First-principles data

r2SCAN meta-GGA gives a Cs₂NaTlF₆(100) slab (Fm3̄m) a valence band maximum below the vacuum level of 6.73 eV. r2SCAN meta-GGA gives a K₅Sc₃F₁₄(001) slab (P4/mnc) a valence band maximum below the vacuum level of 6.00 eV.